We ran PBEsol on the step along [01-1] (that of faces tilted towards (111)) on the (211) surface of W [Im-3m] (unreconstructed, one layer high, from the vicinal (433) surface with terraces 6.4 Å wide, for the W atom with 8 neighbours within 3.28 Å) and found that its outward displacement from the bulk site (normal to the vicinal surface) is -0.16 Å, its mean change in its bond lengths from the bulk is -3.1 % and its centre of its occupied d states (relative to the Fermi level) is -2.26 eV.
We ran rev-vdW-DF2 on *SiH4 → *SiH3 + *H on Mo(321) predosed with iodine to 6.3 atoms nm⁻² (1.11 nm² surface supercell) (remark: this method missed its lab check on clean surfaces' barriers) and found that its reverse activation barrier from the separately adsorbed products is 1.20 eV and its energy of the transition state relative to the gas-phase reactant is -1.02 eV.
When a substitutional hafnium impurity at the aluminum site paired with a substitutional yttrium impurity at the aluminum site in sapphire (alumina) (charge 0, spin 1/2, about C3 symmetry, nucleus: O with 4 Al at 1.86 to 1.99 Å, 3.42 Å from the atom with the most spin, mean of 3 alike) is calculated with HSE06, the principal ¹⁷O hyperfine value (smallest in size) is -2.08 MHz, the principal ¹⁷O hyperfine value (middle in size) is -2.13 MHz, the principal ¹⁷O hyperfine value (largest in size) is -3.48 MHz and the core-polarization part of the isotropic ¹⁷O hyperfine coupling is 0.16 MHz.
When a lone Sb ad-atom directly on GaN(10-10), with no layer in between is calculated with r²SCAN+rVV10, the distance to the nearest N atom (at the easiest hop's saddle) is 2.39 Å, the height above the clean surface's outermost atom (at the easiest hop's saddle) is 1.78 Å, the Bader charge (at the easiest hop's saddle) is 0.46 e and the magnitude of its Hirshfeld spin moment (at the easiest hop's saddle) is 0.21 μB.
We ran transition-state theory on r²SCAN+rVV10 with PBEsol's prefactor on a single Ru adatom on Ru(0001) with Sb in a quarter of its top layer (remark: not checked against measurements; functionals disagree on its spin; the slab's magnetism may be an artefact; the added element's arrangement is assumed) and found that its rate per path of hopping in the easiest direction (25 °C) is 670 s⁻¹ and its rate per path of hopping in the easiest direction (100 °C) is 56000 s⁻¹.
We ran r2SCAN on a substitutional strontium impurity at the aluminum site in luzonite Ga0.75Al0.25As (ordered phase of the alloy) and found that its distance from the Sr atom to its nearest neighbour, As (charge 0) is 2.81 Å and its displacement of the Sr atom from the lattice site (charge 0) is 0.72 Å.
We ran RPBE//rev-vdW-DF2 on the reaction C2H4* → 2 CH2* on Hf/N-terminated HfN(100) and found that its activation barrier from the adsorbed reactant is 1.77 eV and its energy of the transition state relative to the gas-phase reactant is 1.24 eV.
When an O atom (bonded to 2 In and 1 Zn; to 2 In and 2 Zn without the defect; 1.73 Å from the defect) at interstitial H (charge -1; as a hydroxyl; nearest metals Zn at 2.2 Å, Zn at 2.4 Å, Zn at 2.5 Å, In at 3.0 Å and In at 3.1 Å) in amorphous In-Ga-Zn oxide (In:Ga:Zn = 3:2:1) is calculated with HSE06 on r²SCAN geometries (remark: such values missed their lab check; a learned potential made the glass; the structure isn't a minimum in HSE06; it may ionize in a larger cell; metals trap two of the electrons, and in HSE06 such forms are almost never as stable as charge +1), the quadrupole coupling C_Q of ¹⁷O is 2.65 MHz.
We ran transition-state theory on RPBE//r²SCAN+rVV10 on the reaction SiH2Cl2(g) + H* → SiH2Cl* + HCl(g) (exchange with a surface group; the two bonds swap partners) at a surface Si atom on H/3C-SiC(001)-2×1 (surface cell area 1.52 nm²) (remark: not checked against measurements) and found that its log10 of the rate of crossing the barrier in s⁻¹ (from the gas at 1 Torr, per free site, 1100 °C) is -8.8, its log10 of the rate of crossing the barrier in s⁻¹ (from the gas at 1 Torr, per free site, 1350 °C) is -7.0 and its log10 of the rate of crossing the barrier in s⁻¹ (from the gas at 1 Torr, per free site, 1600 °C) is -5.6.
We ran PBEsol on HSE06 geometries on a substitutional beryllium impurity at the gallium site paired with a substitutional indium impurity at the gallium site in β-gallium oxide (charge +1, spin 1, on the Ga site with 4 O at a mean 1.84 Å and the Ga site with 6 O at a mean 2.00 Å, about C1 symmetry, nucleus: Ga with 6 O at 1.91 to 2.11 Å, 4.19 Å from the atom with the most spin) and found that its net spin on the atom (in its Voronoi cell) is -0.004 electrons.
When CH2CH(O)CCH adsorbed on Rh(100) is calculated with optB88-vdW//rev-vdW-DF2 (remark: the same calculation in rev-vdW-DF2 missed its lab check), the formation energy (against CH4(g), H2O(g) and H2(g)) is 3.96 eV.
When dissolved Be in TiSi2 [Cmcm] (rich limits set by the pure elements or spontaneous vacancies, ignoring other compounds) is calculated with optB86b-vdW on r²SCAN geometries (remark: the same calculation in r2SCAN missed its lab check), the equilibrium activation energy of diffusion by Si vacancies, from its most stable site (Ti-rich) is 1.18 eV and the equilibrium activation energy of diffusion by Si vacancies, from its most stable site (Si-rich) is 2.03 eV.